DFT results

At the DFT-LDA level, FeCoNi [Imm2, no. 44] ([010] axis strained by +3%, remaining dimensions unchanged) shows a ⟨dNN⟩ of 2.395 Å, a shortest Co nearest-neighbour distance of 2.395 Å and a longest Co–X distance (X = first-shell neighbor) of 2.478 Å.

According to DFT (PBE), a 2D sheet of NbSeS has a ⟨dNN⟩ of 2.522 Å, a thickness d from the bottommost to the topmost atom of 3.483 Å, a lattice constant a of 5.889 Å and a mean distance between the niobium site and the 6 closest atoms of 2.548 Å.

At the DFT (PBE) level, TiTa [Cmmm, no. 65] ([100] axis strained by +2.4%, remaining dimensions unchanged) shows a ⟨dNN⟩ of 2.864 Å, a shortest Ta nearest-neighbour distance of 2.864 Å and a longest Ta–X distance (X = first-shell neighbor) of 2.865 Å.

According to DFT (PBE), ZrMoN2 [R-3m] (+4.5% shear strain between [0001] and [11-20]) has a ⟨dNN⟩ of 2.186 Å, a shortest Zr nearest-neighbour distance of 2.202 Å and a longest Zr–X distance (X = first-shell neighbor) of 2.274 Å.

According to DFT (PBEsol), Hf2ZrTiN4 [R3m] (+1.5% uniaxial strain along [11-20], other dimensions held) has a ⟨dNN⟩ of 2.203 Å, a shortest Zr nearest-neighbour distance of 2.249 Å and a longest Zr–X distance (X = first-shell neighbor) of 2.297 Å.

According to DFT (PBE), Cd2Zn2Se3Te [Pmm2, no. 25] (applied [001]–[010] shear of +1.2%) has a ⟨dNN⟩ of 2.567 Å, a shortest Te nearest-neighbour distance of 2.667 Å and a longest Te–X distance (X = first-shell neighbor) of 2.815 Å.

According to DFT (PBEsol), Nb3Ga2 [P4/mbm, no. 127] (at the lattice parameters of Zr3Ga2) has a ⟨dNN⟩ of 2.718 Å and a first-shell ⟨d⟩ at the Nb site of 2.978 Å.

According to DFT (PBE), SrSnO3 [Pm-3m, no. 221] (at the lattice parameters of SrRuO3) has a ⟨dNN⟩ of 2.148 Å and a mean distance between the tin site and the 6 closest atoms of 1.984 Å.

At the DFT (PBEsol) level, Pb2ZrTaO6 [Fm-3m, no. 225] (at the lattice parameters of Pb2TaTiO6) shows a ⟨dNN⟩ of 2.135 Å and a mean distance between the zirconium site and the 6 closest atoms of 2.032 Å.

According to DFT (PBEsol), LuH2 [Fm-3m, no. 225] (at the lattice parameters of LaH2) has a ⟨dNN⟩ of 2.421 Å and a mean distance between the lutetium site and the 8 closest atoms of 2.421 Å.

According to PBE+D3(BJ), HfTe2 [P-3m1, no. 164] ([1-100] axis strained by -4.5%, remaining dimensions unchanged) has a ⟨dNN⟩ of 2.833 Å, a shortest Hf nearest-neighbour distance of 2.833 Å and a longest Hf–X distance (X = first-shell neighbor) of 2.862 Å.

At the DFT (PBEsol) level, WTiO4 [Pnc2] (-2.4% uniaxial strain along [100], other dimensions held) shows a ⟨dNN⟩ of 1.931 Å, a shortest O nearest-neighbour distance of 1.916 Å and a longest O–X distance (X = first-shell neighbor) of 2.054 Å.

According to DFT (PBE), Sc2InAl2N5 [R-3m, no. 166] (applied [11-20]–[1-100] shear of +4.5%) has a ⟨dNN⟩ of 2.131 Å, a shortest N nearest-neighbour distance of 2.061 Å and a longest N–X distance (X = first-shell neighbor) of 2.321 Å.

According to DFT (PBEsol), VCu2Ge [P4/mmm, no. 123] (at the lattice parameters of VZn2Ge) has a ⟨dNN⟩ of 2.633 Å and a mean distance between the copper site and the 12 closest atoms of 2.692 Å.

According to DFT (PBE), a 2D sheet of WReS4 has a ⟨dNN⟩ of 2.401 Å, a thickness d from the bottommost to the topmost atom of 3.262 Å, a lattice constant a of 3.163 Å, a b lattice parameter of 5.551 Å and a mean distance between the tungsten site and the 6 closest atoms of 2.428 Å.

At the DFT (PBE) level, a 2D sheet of SnPbSe2 shows a ⟨dNN⟩ of 2.770 Å, a thickness d from the bottommost to the topmost atom of 2.795 Å, a lattice constant a of 4.344 Å, a b lattice parameter of 4.417 Å and a mean distance between the lead site and the 3 closest atoms of 2.947 Å.

At the DFT (PBE) level, InGaPSb [P3m1, no. 156] (at the lattice parameters of InGaAsSb) shows a ⟨dNN⟩ of 2.564 Å and a mean distance between the phosphorus site and the 4 closest atoms of 2.610 Å.

According to DFT (PBE), HfTiZr2S8 [C222, no. 21] (+3% biaxial strain in (100), no Poisson relaxation) has a ⟨dNN⟩ of 2.502 Å, a shortest Hf nearest-neighbour distance of 2.520 Å and a longest Hf–X distance (X = first-shell neighbor) of 2.597 Å.

According to DFT (PBE), Sc3In2N5 [I4/mmm, no. 139] (+1.5% biaxial strain in (001), no Poisson relaxation) has a ⟨dNN⟩ of 2.262 Å, a shortest N nearest-neighbour distance of 2.200 Å and a longest N–X distance (X = first-shell neighbor) of 2.383 Å.

At the DFT (PBEsol) level, MgLaTl [P-62m, no. 189] ([11-20] axis strained by +1.6%, remaining dimensions unchanged) shows a ⟨dNN⟩ of 3.114 Å, a shortest Mg nearest-neighbour distance of 2.999 Å and a longest Mg–X distance (X = first-shell neighbor) of 3.765 Å.

At the r2SCAN meta-GGA level, Mo2Al [I4/mmm, no. 139] (at the lattice parameters of Cr2Al) shows a ⟨dNN⟩ of 2.498 Å and a mean distance between the molybdenum site and the 4 closest atoms of 2.478 Å.

According to DFT (PBE), antifluorite Na2S [Fm-3m, no. 225] (+1.6% biaxial strain in (001), no Poisson relaxation) has a ⟨dNN⟩ of 2.871 Å, a shortest Na nearest-neighbour distance of 2.871 Å and a longest Na–X distance (X = first-shell neighbor) of 2.871 Å.

According to DFT (PBEsol), Pt2Pd2GeNi [Pmmm, no. 47] (at the lattice parameters of Pt2Pd2GeSi) has a ⟨dNN⟩ of 2.482 Å and a mean distance between the nickel site and the 8 closest atoms of 2.494 Å.

At the DFT (PBE) level, Al5NP4 [R3m, no. 160] (at the lattice parameters of Ga5NP4) shows a ⟨dNN⟩ of 2.247 Å and a first-shell ⟨d⟩ at the Al site of 2.308 Å.

At the DFT (PBEsol) level, ScNi6C2Te2 [Pm, no. 6] (+2.4% biaxial strain in (100), no Poisson relaxation) shows a ⟨dNN⟩ of 2.021 Å, a shortest C nearest-neighbour distance of 1.806 Å and a longest C–X distance (X = first-shell neighbor) of 2.016 Å.

According to DFT (PBE), MoFeCo2P2 [P-62m, no. 189] ([0001] axis strained by +3%, remaining dimensions unchanged) has a ⟨dNN⟩ of 2.246 Å, a shortest P nearest-neighbour distance of 2.178 Å and a longest P–X distance (X = first-shell neighbor) of 2.619 Å.

At the DFT (PBEsol) level, La2PtO4 [I4/mmm, no. 139] (at the lattice parameters of La2NiO4) shows a ⟨dNN⟩ of 2.016 Å and a mean distance between the platinum site and the 4 closest atoms of 1.877 Å.

At the DFT (PBEsol) level, MnFeNi6 [Fm-3m] (-2.25% biaxial strain in the (001) plane, other dimensions held) shows a ⟨dNN⟩ of 2.420 Å, a shortest Mn nearest-neighbour distance of 2.420 Å and a longest Mn–X distance (X = first-shell neighbor) of 2.448 Å.

At the PBE+D3(BJ) level, Sn2S2SeTe [P3m1, no. 156] ([0001] axis strained by -1.5%, remaining dimensions unchanged) shows a ⟨dNN⟩ of 2.696 Å, a shortest Sn nearest-neighbour distance of 2.616 Å and a longest Sn–X distance (X = first-shell neighbor) of 2.931 Å.

According to r2SCAN meta-GGA, InSb [I-4m2, no. 119] (at the lattice parameters of GaSb) has a ⟨dNN⟩ of 2.843 Å and a mean distance between the indium site and the 6 closest atoms of 2.940 Å.

According to PBE+D3(BJ), HfS2 [P-3m1, no. 164] (at the lattice parameters of HfSe2) has a ⟨dNN⟩ of 2.571 Å and a mean distance between the sulfur site and the 3 closest atoms of 2.571 Å.

According to r2SCAN meta-GGA, B-Ta2O5 (applied [001]–[010] shear of +2.25%) has a ⟨dNN⟩ of 1.894 Å, a shortest Ta nearest-neighbour distance of 1.839 Å and a longest Ta–X distance (X = first-shell neighbor) of 2.196 Å.